Computed values

According to DFT-PBEsol, cubic ReNi₇ (Fm3̄m) has an elastic stiffness constant C44 of 146.8 GPa, a Poisson's ratio ν_H in the Hill approximation of 0.321, a longitudinal sound velocity v_l (polycrystalline) of 5.872 km s⁻¹, a speed of sound (shear waves, polycrystal) of 3.018 km s⁻¹ and a θ_D from elastic constants of 453.9 K. According to PET-MAD-S 1.6 (machine-learned potential), LaAgBiF (P4/nmm) has a mean atomic volume of 22.2 Å³ per atom. According to optB88-vdW, orthorhombic FeMn₆Pd (Pmm2) has a theoretical band gap E_g of 0.00 eV. According to PET-MAD-S 1.6 (machine-learned potential), monoclinic Be₃Zn₂CdSe₃Te₃ (Cm) has a mean atomic volume of 23.8 Å³ per atom. According to DFT-PBEsol, trigonal MoTiSiC₃ (P3m1) has a minimum optical phonon frequency ω_min at the Γ point (imaginary modes negative) of 66.05 1/cm. At the M06-SX level, Mn2CrSe4 (P-42m) (remark: doubtful) shows a largest atomic spin magnetic moment of 4.400 Bohr magnetons. At the PET-MAD-S 1.6 (machine-learned potential) level, orthorhombic YRuIr (Imma) ((001) biaxial strain, ε = -2.4%) shows a strain energy E_s of 13.41 meV per atom and a direction-averaged in-plane stress σ_ip (positive for tension) of -5.358 GPa. According to DFT-HSE06, B2 PdAl ((001) biaxial strain, ε = -0.8%) has a theoretical band gap E_g of 0.00 eV. According to PET-OMat-S (machine-learned potential), tetragonal Rb₄NaInLi₂Te₄ (I4̄2m) has a ΔE_f of -0.89 eV per atom. At the BEEF-vdW level, tetragonal LaRhNiSnSb (P4/nmm) ((100) biaxial strain, ε = -3%) shows an electronic DOS in a window of about ±0.2 eV centered on the Fermi energy of 0.707 states/eV per atom, a strain energy E_s of 22.83 meV per atom and a direction-averaged in-plane stress σ_ip (positive for tension) of -5.942 GPa. According to MACE-MPA-0 (machine-learned potential), trigonal Ga₂Al₄N₃As₃ (P3m1) has a mean atomic volume of 16.5 Å³ per atom. At the DFT-HSE06 level, trigonal HfSnPtS₆ (P3̄1c) shows a theoretical minimum direct band gap of 2.378 eV. According to DFT-HSE06, orthorhombic Y₃Co₄As₄ (Immm) has a ΔE_f of -0.75 eV per atom. At the DFT-r2SCAN level, triclinic CaMgMo₂N₆ (P1) ((010) biaxial strain, ε = +1%) shows a theoretical minimum direct band gap of 0.526 eV. According to PET-OMat-S (machine-learned potential), rhombohedral TaMoNiAl₉ (R3) (external pressure of 10 GPa) has a mean atomic volume of 14.3 Å³ per atom. At the MACE-MPA-0 (machine-learned potential) level, Mn6Bi2P (P-62m) shows a minimum optical phonon frequency ω_min at the Γ point (imaginary modes negative) of 80.26 1/cm. According to DFT-r2SCAN, monoclinic Bi₂AlS₄I (C2/m) (under biaxial strain of +2% in the (001) plane, other dimensions fixed) has a mean NN distance of 2.624 Å, a d_min(S–first shell) of 2.348 Å and a longest S–neighbour distance in the first coordination sphere of 2.669 Å. At the DFT-PBEsol level, hexagonal ScIn₃C₃ (P6₃/mmc) (at the lattice parameters of ScGa₃C₃) (remark: doubtful) shows an average electron effective mass of 0.71 m_e. According to BEEF-vdW, monoclinic Ta₄NbSe₁₀ (Cm) has a ΔE_f of -0.78 eV per atom. According to DFT-r2SCAN, tetragonal Ba₃SrNi₂As₂O₁₂ (P4̄m2) (remark: doubtful: a missing or small moment may come from starting with too little spin, or none) has a ΔE_f of -1.99 eV per atom. At the DFT-PBEsol level, orthorhombic TiTaRu₃Al₃ (Pmm2) shows a mean atomic volume of 14.6 Å³ per atom. According to DFT-HSE06, Sn2SiSe3S (Cm) (Cm order with 33% unlike pairs) has a ΔE_f of -0.44 eV per atom. According to DFT-r2SCAN, trigonal MnAs₂O₆ (P3̄1m) has a largest atomic spin magnetic moment of 4.590 Bohr magnetons. At the WC level, tetragonal Sr₂TaO₄ (I4/mmm) (+3% [100] uniaxial strain) shows a theoretical band gap E_g of 0.00 eV. According to DFT-r2SCAN, CuSbTe2 (Cmmm) has an electronic DOS in a window of about ±0.2 eV centered on the Fermi energy of 0.440 states/eV per atom. At the DFT-r2SCAN level, Na2UO4 (Pbam) (+3% shear strain between [010] and [100]) shows a total (electronic + ionic) dielectric constant of 10.3. According to PET-OMat-S (machine-learned potential), Ru5Al2In (Cmmm) has a polycrystalline shear modulus in the Voigt-Reuss-Hill approximation of 81.65 GPa, a modulus of elasticity (Hill average) of 215.9 GPa, a Poisson's ratio ν_H in the Hill approximation of 0.322, a longitudinal sound velocity v_l (polycrystalline) of 5.715 km s⁻¹, a speed of sound (shear waves, polycrystal) of 2.927 km s⁻¹ and a θ_D from elastic constants of 398.6 K. According to DFT-PBEsol, monoclinic BaCaCo₂O₈ (C2) has an electronic DOS in a window of about ±0.4 eV centered on the Fermi energy of 0.428 states/eV per atom, an electron spin polarization in an energy window around E_F of -76.12 % and a largest atomic spin magnetic moment of 0.650 Bohr magnetons. At the MACE-MPA-0 (machine-learned potential) level, YFeIrSi2 (I-4m2) (-1% biaxial strain in the (001) plane) shows a strain energy E_s of 2.623 meV per atom and a direction-averaged in-plane stress σ_ip (positive for tension) of -2.684 GPa. According to OFR2, tetragonal HfTi₄MoSi₄ (P4/m) (+1.2% [110] uniaxial strain) has an electronic DOS in a window of about ±0.2 eV centered on the Fermi energy of 0.467 states/eV per atom. According to r²SCAN+rVV10, rhombohedral C₃I₃N₃ (R3̄c) (external pressure of 3 GPa) has a theoretical minimum direct band gap of 2.416 eV. According to r²SCAN+rVV10, orthorhombic Mg₃Y₂Co₂ (Cmmm) has an electronic DOS in a window of about ±0.2 eV centered on the Fermi energy of 0.662 states/eV per atom.